Computed values

PET-OMAD-S (machine-learned potential) predicts that orthorhombic Ag2 Ga1 Sn1 Sr1 [Imm2, #44] has a Hill-averaged shear modulus GH of 23.55 GPa, a Young's modulus E in the Hill approximation of 62.15 GPa, an isotropic Poisson ratio (VRH) of 0.320, a polycrystalline longitudinal elastic wave velocity vl of 3.511 km s⁻¹, a polycrystalline transverse sound velocity of 1.808 km s⁻¹ and a θD^el of 213.0 K. PET-OMat-S (machine-learned potential) gives monoclinic Ag3 Cu1 Ge2 Se8 Zn2 [C2, #5] a Hill-averaged shear modulus GH of 18.84 GPa, a Young's modulus E in the Hill approximation of 50.34 GPa, a maximum zone-centre phonon frequency ω_max of the modelled cell of 250.3 cm-1, an E_mix (ref. Ag2ZnGeSe4 and Cu2ZnGeSe4, both I-42m) of 7.332 meV per atom, an isotropic Poisson ratio (VRH) of 0.336 and a polycrystalline longitudinal elastic wave velocity vl of 3.762 km s⁻¹. MACE-MPA-0 (machine-learned potential) gives trigonal Al3 O2 Sc9 [P-3m1, #164] a Hill-averaged shear modulus GH of 49.12 GPa, a Young's modulus E in the Hill approximation of 121.1 GPa, an elastic constant C11 of 150.8 GPa, an elastic constant C12 of 41.45 GPa, an elastic constant C13 of 33.50 GPa and an elastic constant C33 of 160.8 GPa. SevenNet-l3i5 (machine-learned potential) gives Co2Cu5Al5 [P3m1] a Hill-averaged shear modulus GH of 44.06 GPa, a Young's modulus E in the Hill approximation of 119.3 GPa, an elastic constant C11 of 177.3 GPa, an elastic constant C12 of 109.1 GPa, an elastic constant C13 of 104.9 GPa and an elastic constant C33 of 239.7 GPa. MACE-MPA-0 (machine-learned potential) gives monoclinic Ge3 La4 Si1 Zn4 [C2, #5] a Hill-averaged shear modulus GH of 46.56 GPa, a Young's modulus E in the Hill approximation of 113.6 GPa, a maximum zone-centre phonon frequency ω_max of the modelled cell of 314.8 cm-1, an E_mix (ref. LaZnSi and LaZnGe, both I-4m2) of 1.164 meV per atom, an isotropic Poisson ratio (VRH) of 0.220 and a polycrystalline longitudinal elastic wave velocity vl of 4.520 km s⁻¹. EAM (force field) gives monoclinic Ag3 Cu1 Pt6 Ti2 [Cm, #8] (remark: doubtful: it relaxed to a cell whose proportions differ from the given one's by over 8%) a Hill-averaged shear modulus GH of 54.13 GPa, a Young's modulus E in the Hill approximation of 148.8 GPa, a maximum zone-centre phonon frequency ω_max of the modelled cell of 261.7 cm-1, an E_mix (ref. TiPt3Ag2 and TiPt3Cu2, both Cmmm) of 11.77 meV per atom, an isotropic Poisson ratio (VRH) of 0.375 and a polycrystalline longitudinal elastic wave velocity vl of 4.238 km s⁻¹. MEAM (force field) gives trigonal Co2 Fe7 [P-3m1, #164] a Hill-averaged shear modulus GH of 81.24 GPa, a Young's modulus E in the Hill approximation of 213.8 GPa, an elastic constant C11 of 341.0 GPa, an elastic constant C12 of 135.7 GPa, an elastic constant C13 of 102.8 GPa and an elastic constant C33 of 375.8 GPa. PET-OMat-S (machine-learned potential) predicts that monoclinic Co1 Nb1 Ru5 Ta3 [Cm, #8] has a Hill-averaged shear modulus GH of 97.32 GPa, a Young's modulus E in the Hill approximation of 257.8 GPa, a maximum zone-centre phonon frequency ω_max of the modelled cell of 240.8 cm-1, an E_mix (ref. Nb4Ru5Co and Ta4Ru5Co, both C2/m) of 4.556 meV per atom, an isotropic Poisson ratio (VRH) of 0.325 and a polycrystalline longitudinal elastic wave velocity vl of 5.363 km s⁻¹. SevenNet-0 (machine-learned potential) gives orthorhombic Co2 La1 Pt3 [Cmmm, #65] a Hill-averaged shear modulus GH of 46.43 GPa, a Young's modulus E in the Hill approximation of 126.3 GPa, an isotropic Poisson ratio (VRH) of 0.360, a polycrystalline longitudinal elastic wave velocity vl of 3.992 km s⁻¹, a polycrystalline transverse sound velocity of 1.867 km s⁻¹ and a θD^el of 241.0 K. MACE-MPA-0 (machine-learned potential) gives hexagonal Cu1 Pd3 [P63/mmc, #194] a Hill-averaged shear modulus GH of 42.72 GPa, a Young's modulus E in the Hill approximation of 116.3 GPa, an elastic constant C11 of 207.9 GPa, an elastic constant C12 of 125.3 GPa, an elastic constant C13 of 88.77 GPa and an elastic constant C33 of 241.0 GPa. PET-OMat-S (machine-learned potential) gives monoclinic Ag1 Sb1 Te1 [C2/m, #12] a Hill-averaged shear modulus GH of 12.96 GPa, a Young's modulus E in the Hill approximation of 33.74 GPa, an isotropic Poisson ratio (VRH) of 0.302, a polycrystalline longitudinal elastic wave velocity vl of 2.611 km s⁻¹, a polycrystalline transverse sound velocity of 1.391 km s⁻¹ and a θD^el of 149.7 K. MACE-MPA-0 (machine-learned potential) gives Au2CdO4 [I41/a] a Hill-averaged shear modulus GH of 38.12 GPa, a Young's modulus E in the Hill approximation of 101.7 GPa, an elastic constant C11 of 166.2 GPa, an elastic constant C12 of 79.10 GPa, an elastic constant C13 of 66.54 GPa and an elastic constant C33 of 164.3 GPa. PET-OMat-S (machine-learned potential) predicts that Fe3RuCo2Ni2 [Fmm2] has a Hill-averaged shear modulus GH of 80.43 GPa, a Young's modulus E in the Hill approximation of 193.7 GPa, a maximum zone-centre phonon frequency ω_max of the modelled cell of 284.6 cm-1, an E_mix (ref. Ru2CoNi and Fe2CoNi, both Pmmm) of 11.05 meV per atom, an isotropic Poisson ratio (VRH) of 0.204 and a polycrystalline longitudinal elastic wave velocity vl of 4.856 km s⁻¹. r²SCAN+D3(BJ) predicts that monoclinic Br4 Cl4 Hf1 Zr1 [P2, #3] has a Hill-averaged shear modulus GH of 5.76 GPa, a Young's modulus E in the Hill approximation of 14.93 GPa, an E_mix (ref. HfCl2Br2 and ZrCl2Br2, both P2/c) of -0.173 meV per atom and an isotropic Poisson ratio (VRH) of 0.297. PBEsol gives trigonal Cr1 O6 Os1 Tl1 [P312, #149] a Hill-averaged shear modulus GH of 27.95 GPa, a Young's modulus E in the Hill approximation of 69.82 GPa, an elastic constant C11 of 168.3 GPa, an elastic constant C12 of 76.53 GPa, an elastic constant C13 of 17.87 GPa and an elastic constant C33 of 28.11 GPa. rigid-ion Morse (force field) predicts that Ba2SrZn3O6 [C2] has a Hill-averaged shear modulus GH of 28.92 GPa, a Young's modulus E in the Hill approximation of 77.13 GPa, a maximum zone-centre phonon frequency ω_max of the modelled cell of 726.7 cm-1, an E_mix (ref. BaZnO2 and SrZnO2, both P3121) of -0.845 meV per atom, an isotropic Poisson ratio (VRH) of 0.334 and a polycrystalline longitudinal elastic wave velocity vl of 4.585 km s⁻¹. r2SCAN predicts that monoclinic Cl1 F1 H4 K6 [C2/m, #12] has a Hill-averaged shear modulus GH of 11.11 GPa, a Young's modulus E in the Hill approximation of 27.23 GPa, an E_mix (ref. K3H2F and K3H2Cl, both P-3m1) of 14.69 meV per atom, an isotropic Poisson ratio (VRH) of 0.225, a polycrystalline longitudinal elastic wave velocity vl of 4.261 km s⁻¹ and a polycrystalline transverse sound velocity of 2.538 km s⁻¹. HSE06 predicts that tetragonal Ge1 Hf2 O8 Si1 [I-4m2, #119] has a Hill-averaged shear modulus GH of 106.8 GPa, a Young's modulus E in the Hill approximation of 278.0 GPa, an elastic constant C11 of 424.8 GPa, an elastic constant C12 of 81.32 GPa, an elastic constant C13 of 154.2 GPa and an elastic constant C33 of 493.4 GPa. SevenNet-l3i5 (machine-learned potential) predicts that monoclinic Co7 Ga3 [C2/m, #12] has a Hill-averaged shear modulus GH of 53.22 GPa, a Young's modulus E in the Hill approximation of 145.5 GPa, an isotropic Poisson ratio (VRH) of 0.367, a polycrystalline longitudinal elastic wave velocity vl of 5.352 km s⁻¹, a polycrystalline transverse sound velocity of 2.452 km s⁻¹ and a θD^el of 362.8 K. SevenNet-l3i5 (machine-learned potential) gives orthorhombic Hg2 S3 Zn1 [Cmc21, #36] a Hill-averaged shear modulus GH of 17.55 GPa, a Young's modulus E in the Hill approximation of 47.50 GPa, an isotropic Poisson ratio (VRH) of 0.353, a polycrystalline longitudinal elastic wave velocity vl of 3.488 km s⁻¹, a polycrystalline transverse sound velocity of 1.663 km s⁻¹ and a θD^el of 191.6 K. r2SCAN predicts that hexagonal As1 Ba1 Cu1 [P-6m2, #187] has a Hill-averaged shear modulus GH of 37.44 GPa, a Young's modulus E in the Hill approximation of 92.19 GPa, an elastic constant C11 of 120.2 GPa, an elastic constant C12 of 35.53 GPa, an elastic constant C13 of 25.47 GPa and an elastic constant C33 of 104.1 GPa. PET-MAD-S 1.6 (machine-learned potential) predicts that orthorhombic Hf1 In2 N4 Zr1 [Imma, #74] has a Hill-averaged shear modulus GH of 123.1 GPa, a Young's modulus E in the Hill approximation of 305.8 GPa, a maximum zone-centre phonon frequency ω_max of the modelled cell of 508.0 cm-1, an E_mix (ref. HfInN2 and ZrInN2, both P4/nmm) of -3.164 meV per atom, an isotropic Poisson ratio (VRH) of 0.242 and a polycrystalline longitudinal elastic wave velocity vl of 6.226 km s⁻¹. PET-OMAD-S (machine-learned potential) predicts that monoclinic La5 Pt2 [C2/c, #15] has a Hill-averaged shear modulus GH of 14.45 GPa, a Young's modulus E in the Hill approximation of 39.71 GPa, an isotropic Poisson ratio (VRH) of 0.374, a polycrystalline longitudinal elastic wave velocity vl of 2.823 km s⁻¹, a polycrystalline transverse sound velocity of 1.266 km s⁻¹ and a θD^el of 139.1 K. EAM (force field) predicts that orthorhombic Al1 Cu2 Pt3 Ti4 [Amm2, #38] has a Hill-averaged shear modulus GH of 35.74 GPa, a Young's modulus E in the Hill approximation of 98.50 GPa, a maximum zone-centre phonon frequency ω_max of the modelled cell of 296.5 cm-1, an E_mix (ref. Ti2CuAl2 and Ti2CuPt2, both I4mm) of 26.33 meV per atom, an isotropic Poisson ratio (VRH) of 0.378 and a polycrystalline longitudinal elastic wave velocity vl of 4.242 km s⁻¹.